Computed values

GW (G0W0@r2SCAN) predicts that Al<sub>8</sub>Sb<sub>7</sub>As [Fmm2] has a calculated lowest direct bandgap of 1.793 eV.

HSE06 predicts that Mg<sub>2</sub>Sc<sub>2</sub>O<sub>5</sub> [P6<sub>3</sub>/mmc] has a calculated lowest direct bandgap of 5.214 eV.

PBEsol predicts that H<sub>8</sub>P<sub>2</sub>ClF [F-43m] has a calculated lowest direct bandgap of 4.747 eV.

DD-r2SCANH predicts that TeSe<sub>3</sub>O<sub>8</sub> [Pm] (-1% uniaxial strain parallel to [010]) has a calculated lowest direct bandgap of 5.642 eV and a median optical excitation energy of 9.106 eV.

GW (G0W0@r2SCAN) predicts that tungsten bronze K<sub>2</sub>LaNb<sub>5</sub>O<sub>15</sub> (-1.2% isotropic strain within the (001) plane) has a calculated lowest direct bandgap of 3.603 eV.

GW (G0W0@PBE) gives B1 CsH a calculated lowest direct bandgap of 4.224 eV. When it is measured, the band gap is 4.4 eV (at zero pressure).

B3LYP predicts that CuBC4N4 [P-43m] (+2% biaxial strain in the (110) plane) (remark: doubtful: the step to a band edge, which was taken from another method's bands, may not hold here) has a calculated lowest direct bandgap of 5.194 eV.

HSE06 predicts that Ba<sub>2</sub>ZnSO<sub>6</sub> [R-3m] has a calculated lowest direct bandgap of 3.589 eV.

r2SCAN predicts that wurtz-kesterite Cu<sub>2</sub>ZnSiS<sub>4</sub> (-4.5% isotropic strain within the (001) plane) has a calculated lowest direct bandgap of 1.935 eV. Experiment gives unstrained Cu2ZnSiS4 (wurtz-stannite, Pmn21) a smallest direct gap of 3.32 eV (300 K).

r2SCAN+D4 gives C<sub>16</sub>H<sub>4</sub>Br<sub>4</sub>N<sub>4</sub> [P-1] (+3.6% biaxial (100) strain at constant perpendicular cell length) a calculated lowest direct bandgap of 1.790 eV.

HSE06 gives Li<sub>2</sub>AuTaSe<sub>2</sub>S<sub>2</sub> [Fmm2] a calculated lowest direct bandgap of 2.002 eV and a reciprocal of the direction-averaged inverse hole effective mass of 1.095 m_e.

HSE06 gives Mg5ZnSe3Te3 [P3m1] (+1.5% biaxial strain in the (11-20) plane, other dimensions held) a calculated lowest direct bandgap of 2.367 eV, a reciprocal of the direction-averaged inverse hole effective mass of 0.407 m_e, a strain energy of 3.865 meV atom⁻¹ and an average in-plane stress (σ<sub>xx</sub> + σ<sub>yy</sub>)/2 (tensile > 0) of 1.418 GPa.

RS-DDH predicts that Ca2AuO2Cl [R-3m] has a calculated lowest direct bandgap of 4.806 eV.

r2SCANh gives Li<sub>2</sub>ZnBr<sub>2</sub>I<sub>2</sub> [P1] (+2% [010] uniaxial strain, lateral dimensions fixed) a calculated lowest direct bandgap of 4.609 eV.

M08-SO gives ilmenite CdSnO<sub>3</sub> [R-3] a calculated lowest direct bandgap of 5.676 eV. Experimentally, CdSnO3 (R-3) has a band gap of 3.07 eV (ilmenite).

rMS-RPBEl predicts that BeZn<sub>4</sub>Se<sub>4</sub>Te [R3m] has a calculated lowest direct bandgap of 1.586 eV.

HSE06+D3 gives La<sub>2</sub>PbI<sub>2</sub> [R-3m] (+1% biaxial (001) strain at constant perpendicular cell length) a calculated lowest direct bandgap of 0.932 eV, a median optical excitation energy of 2.994 eV, a strain energy of 1.592 meV atom⁻¹ and an average in-plane stress (σ<sub>xx</sub> + σ<sub>yy</sub>)/2 (tensile > 0) of 0.634 GPa.

r2SCAN+D3(BJ) gives rhombohedral KNbO<sub>3</sub> [R3m] (-4.5% biaxial (11-20) strain at constant perpendicular cell length) a calculated lowest direct bandgap of 3.181 eV.

r2SCAN+rVV10 predicts that Cs<sub>2</sub>TeAt<sub>6</sub> [I4/m] (in the unit cell of Rb<sub>2</sub>TeAt<sub>6</sub>) has a calculated lowest direct bandgap of 1.351 eV.

GW (G0W0@r2SCAN) gives tetragonal YNbO<sub>4</sub> a calculated lowest direct bandgap of 6.018 eV. Experiment gives YNbO4 (C2/c) an optical gap of 4.4 eV (luminescence excitation spectrum).

HSE06 predicts that 4H-Ge [P6<sub>3</sub>/mmc] has a calculated lowest direct bandgap of 0.535 eV.

DSH predicts that MgSO [Imm2] has a calculated lowest direct bandgap of 3.803 eV.

HSE06 predicts that Mg<sub>3</sub>ZnPb<sub>2</sub>S<sub>4</sub>Se<sub>2</sub> [P1] (+1.5% isotropic strain within the (001) plane) has a calculated lowest direct bandgap of 2.837 eV, a strain energy of 1.837 meV atom⁻¹ and an average in-plane stress (σ<sub>xx</sub> + σ<sub>yy</sub>)/2 (tensile > 0) of 0.786 GPa.

DD-PBE0 predicts that C<sub>26</sub>H<sub>18</sub>Se<sub>2</sub> [P-1] (at 2 GPa) has a calculated lowest direct bandgap of 3.370 eV.